DFT results

Q: What does DFT-PBEsol give for a 2D slab of Ga6Te3Se2S (remark: doubtful: the cell and its end members may not have kept one structure)?
A: The mixing enthalpy ΔH_mix with respect to Ga2TeSe and Ga2TeS in the same 2D structure is -1.647 meV per atom.